Computed values

When the reaction O-H* + HfCl4 → O-HfCl3* + HCl at a full inhibitor layer of butyl(dimethylamino)dimethylsilane (bound by SiMe2(nBu)(NMe2) + H* → SiC6H15* + C2H7N; 2.5 per nm²) on a-HfO2 with an OH site density of 6.7 sites/nm² (1.19 nm² slab cell, gas phase at 10 Pa) is calculated with transition-state theory on rev-vdW-DF2//r2SCAN+rVV10 (remark: not checked against measurements; from a constrained structure, not a true saddle; one patch of a glass that a learned potential made; the top may be a constrained point on the way into the layer; with estimated vibrations), the log10 of the rate constant from the adsorbed state in s⁻¹ at 250 °C is -6.1.
When the reaction N-H* + HfCp(NMe2)3 → N-Hf(NMe2)3* + CpH (HfCp(NMe2)3 = (cyclopentadienyl)tris(dimethylamido)hafnium) on NH-terminated TiN(111) (a full NH monolayer on the sites of the next N layer) (0.93 nm² slab cell, gas phase at 10 Pa) is calculated with transition-state theory on rev-vdW-DF2//r2SCAN+rVV10 (remark: this method missed its lab check on sticking probabilities; crowded by its periodic images; with estimated vibrations), the log10 of the rate constant from the adsorbed state in s⁻¹ at 250 °C is -11.0.
We ran transition-state theory on optB88-vdW//r2SCAN+rVV10 on the reaction Ru(tmm)(CO)3 → Ru(tmm)(CO)2* + CO (Ru(tmm)(CO)3 = tricarbonyl(trimethylenemethane)ruthenium) at a full inhibitor layer of 1,3-diisopropylimidazol-2-ylidene (bound by IiPr + H* → C9H17N2*; 0.7 per nm²) on a-SiO2 with an OH site density of 4.1 sites/nm² (1.45 nm² slab cell, gas phase at 10 Pa) (remark: not checked against measurements; an unconfirmed saddle; one patch of a glass that a learned potential made; the slab has a lower form; with estimated vibrations) and found that its log10 of the rate constant from the adsorbed state in s⁻¹ at 250 °C is -4.2.
We ran transition-state theory on optB88-vdW//r2SCAN+rVV10 on the reaction Ru(acac)2(CO)2 → Ru(acac)2(CO)* + CO* (Ru(acac)2(CO)2 = bis(acetylacetonato)dicarbonylruthenium) at a full inhibitor layer of acetic acid (bound by AcOH → C2H3O2* + ½ H2; 7.6 per nm²) on bare Ru(0001) slab (1.57 nm² slab cell, gas phase at 10 Pa) (remark: not checked against measurements; from a constrained structure, not a true saddle; its electronic state is in doubt; the inhibitors move aside, over an unknown barrier; with estimated vibrations) and found that its log10 of the rate constant from the adsorbed state in s⁻¹ at 250 °C is -43.8.
When the reaction AlH3(NMe3) → AlH3* + NMe3* (AlH3(NMe3) = trihydrido(trimethylamine)aluminium) at a full inhibitor layer of butanethiol (bound by BuSH → C4H9S* + ½ H2; 6.1 per nm²), less one molecule per cell, on bare Cu(111) slab (1.48 nm² slab cell, gas phase at 10 Pa) is calculated with transition-state theory on optB88-vdW//r2SCAN+rVV10 (remark: not checked against measurements; a higher saddle may lie on the way; from a constrained structure, not a true saddle; the top may be a constrained point on the way into the layer; with estimated vibrations), the log10 of the rate constant from the adsorbed state in s⁻¹ at 250 °C is 9.1.
We ran transition-state theory on optB88-vdW//r2SCAN+rVV10 on the reaction Hf(MeCp)2Me(OMe) → Hf(MeCp)2(OMe)* + Me* (Hf(MeCp)2Me(OMe) = methoxo(methyl)bis(methylcyclopentadienyl)hafnium) at a full inhibitor layer of butanethiol (bound by BuSH → C4H9S* + ½ H2; 6.1 per nm²) on bare W(110) slab (1.48 nm² slab cell, gas phase at 10 Pa) (remark: not checked against measurements; from a constrained structure, not a true saddle; with estimated vibrations) and found that its log10 of the rate constant from the adsorbed state in s⁻¹ at 250 °C is -63.1.